Relaxed structures from a DFT study of Co on Ga's site at the threading edge (a-type) dislocation in GaN (P63mc)

They can include metastable forms and reference structures, such as a clean host or a free molecule. Learned potentials proposed many of the starting structures, and made any amorphous part.

The defect in the perfect supercell (CoGa335N336, charge -2, net moment 2.9 μB), relaxed in r2SCAN:
672
Lattice="17.5099 -19.2996 0 20.6935 19.2996 0 0 0 10.3674" pbc="T T T"
N 15.917 -14.7 1.943
N 19.103 -14.7 1.943
N 22.287 -14.703 1.945
N 11.141 -11.947 1.948
N 14.324 -11.944 1.947
N 17.51 -11.945 1.944
N 20.696 -11.944 1.947
N 23.878 -11.947 1.948
N 9.55 -9.19 1.949
N 12.733 -9.189 1.948
N 15.918 -9.189 1.947
N 19.102 -9.19 1.947
N 22.286 -9.189 1.948
N 25.469 -9.19 1.949
N 7.959 -6.434 1.948
N 11.142 -6.433 1.949
N 14.326 -6.433 1.949
N 17.51 -6.433 1.949
N 20.694 -6.433 1.949
N 23.878 -6.433 1.949
N 27.061 -6.433 1.949
N 30.244 -6.434 1.949
N 6.368 -3.677 1.947
N 9.551 -3.676 1.948
N 12.734 -3.676 1.949
N 15.918 -3.676 1.949
N 19.102 -3.676 1.949
N 22.285 -3.676 1.949
N 25.469 -3.676 1.949
N 28.652 -3.676 1.949
N 31.835 -3.677 1.947
N 1.594 -0.922 1.943
N 4.777 -0.92 1.944
N 7.96 -0.919 1.947
N 11.143 -0.919 1.949
N 14.326 -0.919 1.949
N 17.51 -0.919 1.949
N 20.693 -0.92 1.95
N 23.877 -0.919 1.949
N 27.06 -0.919 1.949
N 30.243 -0.919 1.947
N 33.426 -0.92 1.944
N 36.609 -0.922 1.943
N 3.188 1.837 1.943
N 6.371 1.838 1.947
N 9.553 1.838 1.948
N 12.735 1.838 1.949
N 15.918 1.838 1.95
N 19.102 1.838 1.95
N 22.285 1.838 1.95
N 25.468 1.838 1.949
N 28.651 1.838 1.948
N 31.832 1.838 1.947
N 35.015 1.837 1.943
N 7.96 4.595 1.948
N 11.143 4.595 1.949
N 14.326 4.595 1.949
N 17.51 4.595 1.95
N 20.693 4.595 1.95
N 23.877 4.595 1.949
N 27.06 4.595 1.949
N 30.243 4.596 1.948
N 33.426 4.596 1.945
N 9.551 7.352 1.949
N 12.735 7.352 1.949
N 15.918 7.352 1.949
N 19.102 7.352 1.949
N 22.285 7.352 1.949
N 25.469 7.352 1.949
N 28.652 7.352 1.949
N 11.143 10.109 1.949
N 14.326 10.108 1.949
N 17.51 10.108 1.949
N 20.693 10.108 1.949
N 23.877 10.108 1.949
N 27.061 10.109 1.949
N 15.917 12.864 1.948
N 19.102 12.865 1.948
N 22.285 12.865 1.948
N 25.469 12.864 1.948
N 17.508 15.62 1.947
N 20.693 15.621 1.945
N 23.878 15.62 1.947
N 17.51 -17.462 2.003
Ga 14.333 -15.628 2.576
Ga 17.51 -15.642 2.575
Ga 20.686 -15.628 2.577
Ga 12.737 -12.87 2.584
Ga 15.919 -12.873 2.58
Ga 19.1 -12.873 2.58
Ga 22.283 -12.87 2.584
Ga 11.143 -10.111 2.587
Ga 14.326 -10.112 2.586
Ga 17.51 -10.114 2.584
Ga 20.693 -10.112 2.586
Ga 23.876 -10.111 2.587
Ga 27.06 -10.11 2.587
Ga 9.55 -7.352 2.587
Ga 12.734 -7.353 2.587
Ga 15.918 -7.355 2.587
Ga 19.101 -7.355 2.587
Ga 22.285 -7.353 2.587
Ga 25.469 -7.353 2.587
Ga 28.653 -7.352 2.587
Ga 4.773 -4.594 2.586
Ga 7.957 -4.594 2.587
Ga 11.141 -4.595 2.587
Ga 14.326 -4.596 2.587
Ga 17.509 -4.597 2.588
Ga 20.693 -4.596 2.588
Ga 23.878 -4.596 2.588
Ga 27.062 -4.595 2.587
Ga 30.246 -4.594 2.587
Ga 3.178 -1.834 2.58
Ga 6.363 -1.836 2.584
Ga 9.548 -1.837 2.587
Ga 12.733 -1.838 2.588
Ga 15.917 -1.839 2.588
Ga 19.102 -1.839 2.588
Ga 22.286 -1.839 2.588
Ga 25.47 -1.838 2.588
Ga 28.655 -1.837 2.587
Ga 31.84 -1.836 2.584
Ga 35.025 -1.834 2.58
Ga 1.576 0.928 2.575
Ga 4.769 0.921 2.58
Ga 7.956 0.92 2.586
Ga 11.141 0.919 2.587
Ga 14.326 0.919 2.588
Ga 17.51 0.918 2.588
Ga 20.694 0.919 2.588
Ga 23.877 0.919 2.588
Ga 27.062 0.919 2.587
Ga 30.247 0.92 2.586
Ga 33.434 0.921 2.58
Ga 36.627 0.928 2.575
Ga 6.363 3.675 2.584
Ga 9.549 3.676 2.587
Ga 12.733 3.676 2.588
Ga 15.918 3.676 2.588
Ga 19.102 3.676 2.588
Ga 22.286 3.676 2.588
Ga 25.47 3.676 2.588
Ga 28.654 3.676 2.587
Ga 31.84 3.675 2.584
Ga 7.957 6.432 2.586
Ga 11.142 6.433 2.587
Ga 14.326 6.433 2.588
Ga 17.51 6.433 2.588
Ga 20.694 6.434 2.588
Ga 23.877 6.433 2.588
Ga 27.061 6.433 2.587
Ga 30.246 6.432 2.586
Ga 12.734 9.19 2.588
Ga 15.918 9.191 2.588
Ga 19.102 9.191 2.587
Ga 22.285 9.191 2.587
Ga 25.469 9.191 2.587
Ga 28.653 9.19 2.587
Ga 14.327 11.948 2.587
Ga 17.511 11.949 2.587
Ga 20.694 11.949 2.586
Ga 23.876 11.949 2.587
Ga 27.06 11.948 2.587
Ga 15.92 14.706 2.586
Ga 19.103 14.708 2.584
Ga 22.284 14.708 2.584
Ga 20.693 17.47 2.576
N 14.324 -15.623 4.531
N 17.51 -15.615 4.541
N 20.695 -15.623 4.531
N 12.733 -12.866 4.538
N 15.917 -12.862 4.535
N 19.103 -12.862 4.535
N 22.286 -12.866 4.538
N 11.142 -10.109 4.54
N 14.325 -10.108 4.539
N 17.51 -10.108 4.538
N 20.694 -10.108 4.539
N 23.878 -10.109 4.54
N 27.061 -10.109 4.541
N 9.55 -7.352 4.54
N 12.734 -7.352 4.54
N 15.918 -7.352 4.54
N 19.102 -7.352 4.54
N 22.286 -7.352 4.541
N 25.469 -7.352 4.541
N 28.653 -7.352 4.541
N 4.776 -4.597 4.539
N 7.959 -4.596 4.54
N 11.142 -4.595 4.541
N 14.326 -4.595 4.541
N 17.51 -4.595 4.541
N 20.694 -4.595 4.541
N 23.877 -4.595 4.541
N 27.061 -4.595 4.541
N 30.244 -4.596 4.54
N 3.186 -1.841 4.535
N 6.368 -1.839 4.538
N 9.551 -1.838 4.54
N 12.734 -1.838 4.541
N 15.918 -1.838 4.541
N 19.102 -1.838 4.541
N 22.285 -1.838 4.541
N 25.469 -1.838 4.541
N 28.652 -1.838 4.54
N 31.835 -1.839 4.538
N 35.017 -1.841 4.535
N 1.599 0.914 4.541
N 4.779 0.918 4.535
N 7.961 0.919 4.539
N 11.143 0.919 4.541
N 14.326 0.919 4.541
N 17.51 0.919 4.541
N 20.693 0.919 4.541
N 23.877 0.919 4.541
N 27.06 0.919 4.541
N 30.242 0.919 4.539
N 33.424 0.918 4.535
N 36.604 0.914 4.541
N 6.368 3.677 4.538
N 9.551 3.676 4.54
N 12.735 3.676 4.541
N 15.918 3.676 4.541
N 19.102 3.676 4.541
N 22.285 3.676 4.541
N 25.469 3.676 4.541
N 28.652 3.676 4.54
N 31.835 3.676 4.538
N 7.96 6.433 4.54
N 11.143 6.433 4.541
N 14.326 6.433 4.541
N 17.51 6.433 4.541
N 20.693 6.433 4.541
N 23.877 6.433 4.541
N 27.06 6.433 4.541
N 30.244 6.433 4.54
N 12.734 9.19 4.541
N 15.918 9.19 4.541
N 19.102 9.19 4.541
N 22.285 9.19 4.541
N 25.469 9.19 4.541
N 28.652 9.19 4.54
N 14.326 11.946 4.541
N 17.51 11.946 4.54
N 20.693 11.946 4.54
N 23.877 11.946 4.54
N 27.061 11.947 4.54
N 15.917 14.703 4.539
N 19.102 14.703 4.538
N 22.285 14.703 4.538
N 20.693 17.459 4.531
Ga 17.51 -17.462 5.168
Ga 15.92 -14.707 5.174
Ga 19.099 -14.707 5.174
Ga 22.28 -14.708 5.176
Ga 14.328 -11.95 5.176
Ga 17.51 -11.952 5.176
Ga 20.691 -11.95 5.176
Ga 11.145 -11.949 5.178
Ga 23.874 -11.95 5.178
Ga 9.551 -9.191 5.179
Ga 12.735 -9.192 5.178
Ga 15.918 -9.193 5.178
Ga 19.101 -9.193 5.178
Ga 22.284 -9.192 5.179
Ga 25.468 -9.191 5.179
Ga 7.958 -6.433 5.179
Ga 11.142 -6.433 5.179
Ga 14.326 -6.435 5.179
Ga 17.51 -6.435 5.179
Ga 20.693 -6.435 5.179
Ga 23.877 -6.434 5.179
Ga 27.061 -6.433 5.179
Ga 30.245 -6.432 5.179
Ga 6.365 -3.674 5.178
Ga 9.549 -3.676 5.179
Ga 12.734 -3.677 5.179
Ga 15.918 -3.677 5.179
Ga 19.101 -3.677 5.18
Ga 22.285 -3.677 5.18
Ga 25.47 -3.676 5.179
Ga 28.654 -3.676 5.179
Ga 31.838 -3.674 5.178
Ga 1.591 -0.916 5.174
Ga 4.771 -0.917 5.176
Ga 7.956 -0.918 5.178
Ga 11.141 -0.919 5.179
Ga 14.325 -0.92 5.18
Ga 17.509 -0.92 5.18
Ga 20.694 -0.92 5.18
Ga 23.878 -0.919 5.18
Ga 27.062 -0.919 5.179
Ga 30.247 -0.918 5.178
Ga 33.432 -0.917 5.176
Ga 36.612 -0.916 5.174
Ga 3.18 1.837 5.174
Ga 6.363 1.837 5.176
Ga 9.549 1.838 5.179
Ga 12.733 1.838 5.179
Ga 15.918 1.838 5.18
Ga 19.102 1.838 5.18
Ga 22.285 1.838 5.18
Ga 25.47 1.838 5.179
Ga 28.654 1.838 5.179
Ga 31.84 1.837 5.176
Ga 35.023 1.837 5.174
Ga 7.956 4.594 5.178
Ga 11.141 4.594 5.179
Ga 14.325 4.595 5.18
Ga 17.51 4.595 5.18
Ga 20.694 4.595 5.18
Ga 23.878 4.595 5.18
Ga 27.062 4.595 5.179
Ga 30.247 4.594 5.178
Ga 33.433 4.592 5.176
Ga 9.549 7.351 5.179
Ga 12.734 7.352 5.179
Ga 15.918 7.353 5.18
Ga 19.102 7.353 5.18
Ga 22.285 7.353 5.18
Ga 25.47 7.352 5.179
Ga 28.654 7.352 5.179
Ga 11.142 10.109 5.179
Ga 14.326 10.11 5.179
Ga 17.51 10.111 5.179
Ga 20.694 10.111 5.179
Ga 23.877 10.111 5.179
Ga 27.061 10.109 5.179
Ga 15.919 12.868 5.179
Ga 19.102 12.87 5.178
Ga 22.285 12.869 5.178
Ga 25.468 12.868 5.178
Ga 17.511 15.627 5.176
Ga 20.694 15.63 5.176
Ga 23.876 15.627 5.176
N 17.51 -17.462 7.121
N 15.912 -14.701 7.121
N 19.108 -14.701 7.121
N 22.288 -14.703 7.128
N 11.141 -11.946 7.131
N 14.324 -11.945 7.129
N 17.51 -11.948 7.129
N 20.695 -11.945 7.129
N 23.878 -11.946 7.131
N 9.55 -9.19 7.132
N 12.733 -9.189 7.132
N 15.918 -9.19 7.131
N 19.102 -9.19 7.131
N 22.286 -9.189 7.132
N 25.469 -9.19 7.132
N 7.959 -6.433 7.132
N 11.142 -6.433 7.132
N 14.326 -6.433 7.132
N 17.51 -6.433 7.132
N 20.694 -6.433 7.133
N 23.878 -6.433 7.133
N 27.061 -6.433 7.133
N 30.244 -6.434 7.132
N 6.367 -3.677 7.131
N 9.551 -3.676 7.132
N 12.734 -3.676 7.133
N 15.918 -3.676 7.133
N 19.102 -3.676 7.133
N 22.285 -3.676 7.133
N 25.469 -3.676 7.133
N 28.652 -3.676 7.132
N 31.836 -3.677 7.131
N 1.592 -0.926 7.121
N 4.775 -0.919 7.129
N 7.959 -0.919 7.131
N 11.143 -0.919 7.132
N 14.326 -0.919 7.133
N 17.51 -0.919 7.133
N 20.693 -0.92 7.133
N 23.877 -0.919 7.133
N 27.06 -0.919 7.132
N 30.244 -0.919 7.131
N 33.428 -0.919 7.129
N 36.611 -0.927 7.121
N 3.19 1.842 7.121
N 6.37 1.838 7.129
N 9.552 1.838 7.132
N 12.735 1.838 7.133
N 15.918 1.838 7.133
N 19.102 1.838 7.133
N 22.285 1.838 7.133
N 25.468 1.838 7.133
N 28.651 1.838 7.132
N 31.833 1.838 7.129
N 35.013 1.842 7.121
N 7.96 4.595 7.131
N 11.143 4.595 7.133
N 14.326 4.595 7.133
N 17.51 4.595 7.133
N 20.693 4.595 7.133
N 23.877 4.595 7.133
N 27.06 4.595 7.132
N 30.243 4.595 7.131
N 33.425 4.597 7.128
N 9.551 7.352 7.132
N 12.735 7.352 7.133
N 15.918 7.352 7.133
N 19.102 7.352 7.133
N 22.285 7.352 7.133
N 25.469 7.352 7.133
N 28.652 7.352 7.132
N 11.143 10.109 7.133
N 14.326 10.108 7.133
N 17.51 10.108 7.133
N 20.693 10.108 7.132
N 23.877 10.108 7.132
N 27.061 10.109 7.132
N 15.917 12.865 7.132
N 19.101 12.864 7.131
N 22.285 12.865 7.131
N 25.469 12.865 7.132
N 17.509 15.621 7.129
N 20.693 15.62 7.128
N 23.878 15.621 7.129
Ga 14.331 -15.626 7.769
Ga 17.51 -15.625 7.78
Ga 20.689 -15.626 7.769
Ga 12.737 -12.869 7.769
Ga 15.918 -12.873 7.771
Ga 19.101 -12.874 7.771
Ga 22.283 -12.869 7.769
Ga 11.143 -10.111 7.77
Ga 14.326 -10.112 7.77
Ga 17.51 -10.115 7.77
Ga 20.693 -10.112 7.77
Ga 23.876 -10.111 7.771
Ga 27.06 -10.11 7.771
Ga 9.55 -7.352 7.771
Ga 12.734 -7.353 7.771
Ga 15.918 -7.355 7.771
Ga 19.101 -7.355 7.771
Ga 22.285 -7.354 7.771
Ga 25.469 -7.353 7.771
Ga 28.653 -7.352 7.771
Ga 4.773 -4.594 7.77
Ga 7.957 -4.594 7.771
Ga 11.141 -4.595 7.771
Ga 14.326 -4.596 7.771
Ga 17.509 -4.597 7.771
Ga 20.693 -4.597 7.771
Ga 23.878 -4.596 7.771
Ga 27.062 -4.595 7.771
Ga 30.246 -4.594 7.771
Ga 3.177 -1.835 7.771
Ga 6.362 -1.836 7.77
Ga 9.548 -1.837 7.771
Ga 12.733 -1.838 7.771
Ga 15.918 -1.839 7.772
Ga 19.102 -1.839 7.772
Ga 22.286 -1.839 7.772
Ga 25.47 -1.838 7.771
Ga 28.655 -1.837 7.771
Ga 31.841 -1.835 7.77
Ga 35.026 -1.835 7.771
Ga 1.59 0.92 7.78
Ga 4.769 0.922 7.771
Ga 7.956 0.92 7.77
Ga 11.141 0.919 7.771
Ga 14.326 0.919 7.771
Ga 17.51 0.918 7.772
Ga 20.694 0.919 7.772
Ga 23.878 0.919 7.771
Ga 27.062 0.919 7.771
Ga 30.247 0.92 7.77
Ga 33.434 0.922 7.771
Ga 36.613 0.92 7.78
Ga 6.364 3.675 7.769
Ga 9.549 3.676 7.771
Ga 12.733 3.676 7.771
Ga 15.918 3.676 7.772
Ga 19.102 3.676 7.772
Ga 22.286 3.676 7.772
Ga 25.47 3.676 7.771
Ga 28.654 3.676 7.771
Ga 31.839 3.675 7.769
Ga 7.957 6.432 7.77
Ga 11.142 6.433 7.771
Ga 14.326 6.433 7.771
Ga 17.51 6.433 7.772
Ga 20.694 6.434 7.771
Ga 23.877 6.433 7.771
Ga 27.061 6.433 7.771
Ga 30.246 6.432 7.77
Ga 12.734 9.19 7.771
Ga 15.918 9.191 7.771
Ga 19.102 9.191 7.771
Ga 22.285 9.191 7.771
Ga 25.469 9.191 7.771
Ga 28.653 9.19 7.771
Ga 14.327 11.948 7.771
Ga 17.511 11.949 7.771
Ga 20.694 11.949 7.77
Ga 23.876 11.949 7.771
Ga 27.06 11.948 7.771
Ga 15.92 14.706 7.77
Ga 19.103 14.708 7.769
Ga 22.284 14.708 7.769
Ga 20.693 17.467 7.769
N 14.322 -15.621 9.72
N 17.51 -15.562 9.696
N 20.697 -15.621 9.72
N 12.731 -12.864 9.722
N 15.909 -12.852 9.721
N 19.111 -12.852 9.721
N 22.289 -12.864 9.722
N 11.141 -10.108 9.724
N 14.323 -10.104 9.723
N 17.51 -10.106 9.722
N 20.697 -10.104 9.723
N 23.879 -10.108 9.724
N 27.061 -10.109 9.724
N 9.55 -7.352 9.724
N 12.733 -7.35 9.724
N 15.918 -7.351 9.724
N 19.102 -7.351 9.724
N 22.287 -7.35 9.724
N 25.469 -7.352 9.725
N 28.652 -7.353 9.725
N 4.778 -4.601 9.723
N 7.959 -4.596 9.724
N 11.142 -4.595 9.724
N 14.326 -4.595 9.725
N 17.51 -4.595 9.725
N 20.694 -4.595 9.725
N 23.877 -4.594 9.725
N 27.061 -4.595 9.725
N 30.243 -4.596 9.724
N 3.191 -1.853 9.721
N 35.012 -1.853 9.721
N 6.37 -1.84 9.722
N 9.552 -1.838 9.724
N 12.735 -1.838 9.725
N 15.918 -1.838 9.725
N 19.102 -1.838 9.725
N 22.285 -1.838 9.725
N 25.469 -1.838 9.725
N 28.651 -1.838 9.724
N 31.833 -1.84 9.722
N 1.645 0.888 9.696
N 4.792 0.92 9.721
N 7.965 0.919 9.723
N 11.145 0.919 9.724
N 14.327 0.919 9.725
N 17.51 0.919 9.725
N 20.693 0.919 9.725
N 23.876 0.919 9.725
N 27.058 0.919 9.724
N 30.238 0.919 9.723
N 33.411 0.92 9.721
N 36.558 0.888 9.696
N 6.371 3.678 9.722
N 9.552 3.677 9.724
N 12.735 3.676 9.725
N 15.918 3.676 9.725
N 19.102 3.676 9.725
N 22.285 3.676 9.725
N 25.468 3.676 9.725
N 28.651 3.677 9.724
N 31.833 3.678 9.722
N 7.961 6.434 9.723
N 11.143 6.433 9.724
N 14.326 6.433 9.725
N 17.51 6.433 9.725
N 20.693 6.433 9.725
N 23.877 6.433 9.725
N 27.06 6.433 9.724
N 30.242 6.434 9.723
N 12.734 9.189 9.725
N 15.918 9.189 9.725
N 19.102 9.189 9.724
N 22.285 9.189 9.724
N 25.469 9.19 9.724
N 28.652 9.19 9.724
N 14.325 11.945 9.724
N 17.509 11.945 9.724
N 20.693 11.945 9.723
N 23.877 11.945 9.724
N 27.062 11.945 9.724
N 15.915 14.698 9.723
N 19.102 14.7 9.722
N 22.285 14.7 9.722
N 20.693 17.457 9.72
Co 17.51 -17.462 10.352
Ga 15.933 -14.712 10.351
Ga 19.087 -14.712 10.351
Ga 22.279 -14.708 10.359
Ga 17.51 -11.954 10.356
Ga 11.144 -11.949 10.361
Ga 14.326 -11.947 10.36
Ga 20.694 -11.947 10.36
Ga 23.875 -11.949 10.362
Ga 9.551 -9.191 10.363
Ga 12.734 -9.19 10.362
Ga 15.918 -9.193 10.361
Ga 19.101 -9.193 10.361
Ga 22.286 -9.19 10.362
Ga 25.468 -9.191 10.363
Ga 7.958 -6.433 10.362
Ga 11.142 -6.433 10.363
Ga 14.326 -6.434 10.363
Ga 17.51 -6.435 10.362
Ga 20.693 -6.435 10.363
Ga 23.877 -6.433 10.363
Ga 27.061 -6.433 10.363
Ga 30.245 -6.433 10.363
Ga 6.365 -3.675 10.361
Ga 9.549 -3.676 10.362
Ga 12.734 -3.677 10.363
Ga 15.918 -3.677 10.363
Ga 19.101 -3.677 10.363
Ga 22.285 -3.677 10.363
Ga 25.47 -3.676 10.363
Ga 28.654 -3.676 10.362
Ga 31.838 -3.675 10.361
Ga 1.592 -0.902 10.351
Ga 4.77 -0.916 10.356
Ga 7.956 -0.918 10.361
Ga 11.141 -0.919 10.363
Ga 14.326 -0.92 10.363
Ga 17.51 -0.92 10.363
Ga 20.694 -0.92 10.363
Ga 23.877 -0.919 10.363
Ga 27.062 -0.919 10.363
Ga 30.247 -0.918 10.361
Ga 33.433 -0.916 10.356
Ga 36.611 -0.902 10.351
Ga 3.169 1.829 10.351
Ga 6.368 1.838 10.36
Ga 9.551 1.838 10.362
Ga 12.734 1.838 10.363
Ga 15.918 1.838 10.364
Ga 19.102 1.838 10.364
Ga 22.285 1.838 10.364
Ga 25.469 1.838 10.363
Ga 28.652 1.838 10.362
Ga 31.835 1.838 10.36
Ga 35.034 1.829 10.351
Ga 7.957 4.595 10.362
Ga 11.141 4.595 10.363
Ga 14.326 4.595 10.363
Ga 17.51 4.595 10.364
Ga 20.694 4.595 10.364
Ga 23.877 4.595 10.363
Ga 27.062 4.595 10.363
Ga 30.247 4.595 10.361
Ga 33.434 4.591 10.358
Ga 9.55 7.352 10.363
Ga 12.734 7.352 10.363
Ga 15.918 7.352 10.363
Ga 19.102 7.352 10.363
Ga 22.285 7.352 10.363
Ga 25.469 7.352 10.363
Ga 28.653 7.352 10.363
Ga 11.142 10.109 10.363
Ga 14.326 10.109 10.363
Ga 17.51 10.11 10.363
Ga 20.694 10.11 10.363
Ga 23.877 10.11 10.363
Ga 27.061 10.109 10.363
Ga 15.918 12.866 10.362
Ga 19.102 12.868 10.362
Ga 22.285 12.868 10.362
Ga 25.469 12.866 10.362
Ga 17.51 15.623 10.36
Ga 20.693 15.631 10.358
Ga 23.877 15.623 10.36
